Computed values

At the r2SCAN level, LaYRu2CSi2 [Cm] shows a D(E) averaged from about 0.2 eV below to about 0.2 eV above EF of 0.402 states/eV per atom.
At the r2SCAN level, FeCoPt5 [R3m] (+1.5% strain along [0001], no Poisson relaxation) shows a D(E) averaged from about 0.2 eV below to about 0.2 eV above EF of 0.814 states/eV per atom, a spin polarisation of the electronic states near the Fermi level of -31.00 % and a maximum local spin moment of 3.225 μ_B.
According to r2SCAN, Ti5Sb [Cmmm] has a D(E) averaged from about 0.2 eV below to about 0.2 eV above EF of 1.068 states/eV per atom.
At the WC level, Hf2TaRu [P4/mmm] shows a D(E) averaged from about 0.2 eV below to about 0.2 eV above EF of 0.888 states/eV per atom and an average electron speed at the Fermi level of 4.253 10⁵ m/s.
At the HISS level, PbTiH4 [R-3m] shows a D(E) averaged from about 0.2 eV below to about 0.2 eV above EF of 0.209 states/eV per atom.
At the r2SCAN+D3(BJ) level, Al2Ga2SSe5 [P-3m1] shows a D(E) averaged from about 0.2 eV below to about 0.2 eV above EF of 0.088 states/eV per atom.
At the r2SCAN+D3(BJ)-ATM+SOC level, Sc5SiTe4 [I4/m] ((001) in-plane biaxial strain of +4.5%, no out-of-plane cell relaxation) shows a D(E) averaged from about 0.2 eV below to about 0.2 eV above EF of 0.640 states/eV per atom.
According to PBEsol, Rh3Co [Pm-3m] (-0.75% uniaxial strain along [110]) has a D(E) averaged from about 0.2 eV below to about 0.2 eV above EF of 1.529 states/eV per atom, an average electron speed at the Fermi level of 3.350 10⁵ m/s, a spin polarisation of the electronic states near the Fermi level of 3.56 %, a maximum local spin moment of 1.762 μ_B, a magnetocrystalline anisotropy per atom (positive favours an easy axis over an easy plane) of 0.000 meV atom⁻¹ and a magnetocrystalline anisotropy constant K (K > 0 for an easy axis) of -0.003 MJ/m³.
At the WC level, Hf2Mo3N4 [P-3m1] shows a D(E) averaged from about 0.2 eV below to about 0.2 eV above EF of 0.451 states/eV per atom.
According to PBEsol+SOC, VFeNi2 [P4/mmm] (remark: doubtful) has a D(E) averaged from about 0.2 eV below to about 0.2 eV above EF of 0.802 states/eV per atom, a maximum local spin moment of 1.460 μ_B and a maximum absolute local orbital moment of 0.046 μ_B.
According to rVV10+SOC, NaUO4 [R-3m] ((0001) biaxial strain, ε = +3.6%) has a D(E) averaged from about 0.2 eV below to about 0.2 eV above EF of 0.333 states/eV per atom, an E_strain of 27.94 meV atom⁻¹ and an average in-plane normal stress (+ tensile, − compressive) of 8.606 GPa.
At the r2SCAN level, TiSe (titanium monoselenide) [Pnma] ((001) biaxial strain, ε = -2.4%) shows a D(E) averaged from about 0.2 eV below to about 0.2 eV above EF of 0.496 states/eV per atom, an E_strain of 13.62 meV atom⁻¹ and an average in-plane normal stress (+ tensile, − compressive) of -5.070 GPa.
At the rMS-RPBEl level, fcc iridium ((110) biaxial strain, ε = +1.5%) shows a D(E) averaged from about 0.2 eV below to about 0.2 eV above EF of 0.907 states/eV per atom, an average electron speed at the Fermi level of 7.853 10⁵ m/s, an E_strain of 16.09 meV atom⁻¹ and an average in-plane normal stress (+ tensile, − compressive) of 12.00 GPa.
At the LAK level, Hf2Ti2Al3 [P6/mmm] (-1.5% uniaxial strain along [1-100]) shows a D(E) averaged from about 0.2 eV below to about 0.2 eV above EF of 0.415 states/eV per atom.
According to r2SCAN+SOC, Hf2Nb2WC5 [R3m] ((0001) biaxial strain, ε = +1.6%) has a D(E) averaged from about 0.2 eV below to about 0.2 eV above EF of 0.263 states/eV per atom.
According to r2SCAN, Ru2Al3 [I4/mmm] ((001) biaxial strain, ε = -1.5%) has a D(E) averaged from about 0.2 eV below to about 0.2 eV above EF of 0.253 states/eV per atom, an E_strain of 7.802 meV atom⁻¹ and an average in-plane normal stress (+ tensile, − compressive) of -6.101 GPa.
According to PBEsol, ReAl [Pm-3m] (at the lattice parameters of MnAl) has a D(E) averaged from about 0.2 eV below to about 0.2 eV above EF of 0.864 states/eV per atom and an average electron speed at the Fermi level of 6.674 10⁵ m/s.
According to r2SCAN+D3(BJ), AuAgBr5 [C2/m] ((100) biaxial strain, ε = -0.8%) has a D(E) averaged from about 0.2 eV below to about 0.2 eV above EF of 0.269 states/eV per atom, an E_strain of 0.717 meV atom⁻¹ and an average in-plane normal stress (+ tensile, − compressive) of -0.469 GPa.
At the r2SCAN level, Ag5Cd2 [P-1] shows a D(E) averaged from about 0.2 eV below to about 0.2 eV above EF of 0.281 states/eV per atom.
According to rVV10, VSeTe [P3m1] has a D(E) averaged from about 0.2 eV below to about 0.2 eV above EF of 0.842 states/eV per atom, an average electron speed at the Fermi level of 1.601 10⁵ m/s, a spin polarisation of the electronic states near the Fermi level of 71.37 % and a maximum local spin moment of 1.204 μ_B.
According to HSE06, Zr3Ti3Sn2Ge [P-62m] has a D(E) averaged from about 0.2 eV below to about 0.2 eV above EF of 0.422 states/eV per atom.
At the AM05 level, Cs2IrF6 [Fm-3m] shows a D(E) averaged from about 0.2 eV below to about 0.2 eV above EF of 0.918 states/eV per atom, a spin polarisation of the electronic states near the Fermi level of -97.86 % and a maximum local spin moment of 0.697 μ_B.
At the r2SCAN level, LaNiCu2 [R3m] shows a D(E) averaged from about 0.2 eV below to about 0.2 eV above EF of 0.497 states/eV per atom and an average electron speed at the Fermi level of 3.802 10⁵ m/s.
At the OFR2 level, Mo2Ir3Zn [P4/mmm] shows a D(E) averaged from about 0.2 eV below to about 0.2 eV above EF of 0.537 states/eV per atom.
According to r2SCAN+rVV10, NbZr2C2 [Immm] has a D(E) averaged from about 0.2 eV below to about 0.2 eV above EF of 0.461 states/eV per atom.
According to vdW-DF-cx, La2Pd5PtSi [Cm] (at the lattice parameters of Y2Pd5PtSi) has a D(E) averaged from about 0.2 eV below to about 0.2 eV above EF of 0.374 states/eV per atom.
At the PBEsol level, ZrTa3Pt2Ge4 [Cm] (+1% strain along [001], no Poisson relaxation) shows a D(E) averaged from about 0.2 eV below to about 0.2 eV above EF of 0.376 states/eV per atom, an E_strain of 1.242 meV atom⁻¹ and a uniaxial stress σ (positive in tension) of 2.430 GPa.
At the r2SCAN+rVV10 level, Cd2PbSiAs4 [I-42m] shows a D(E) averaged from about 0.2 eV below to about 0.2 eV above EF of 0.177 states/eV per atom.
At the r2SCAN+SOC level, NbV3Mo2Si2 [Pmm2] (+0.5% uniaxial strain along [010]) shows a D(E) averaged from about 0.2 eV below to about 0.2 eV above EF of 0.614 states/eV per atom.
At the r2SCAN level, Nb4Al3 [I4/mmm] ((001) biaxial strain, ε = -3%) shows a D(E) averaged from about 0.2 eV below to about 0.2 eV above EF of 0.811 states/eV per atom, an E_strain of 26.96 meV atom⁻¹ and an average in-plane normal stress (+ tensile, − compressive) of -8.217 GPa.
According to TM, Ba3TaS6 [C2/m] has a D(E) averaged from about 0.2 eV below to about 0.2 eV above EF of 1.173 states/eV per atom.
According to PBEsol, MgPt2Al [P4/mmm] (+0.5% uniaxial strain parallel to [001]) has a D(E) averaged from about 0.2 eV below to about 0.2 eV above EF of 0.271 states/eV per atom, an average electron speed at the Fermi level of 7.739 10⁵ m/s, an E_strain of 0.102 meV atom⁻¹ and a uniaxial stress σ (positive in tension) of 0.631 GPa.